| crystal | symmetry | theory | result |
|---|---|---|---|
| NaCuHgSiS4 | I-4 | r2SCAN | average electron effective mass 0.22 m_0 |
| Zr2NbGe2 | P4/mbm | revTPSS | density of states within about 0.2 eV of the Fermi energy 0.489 states/eV per atom |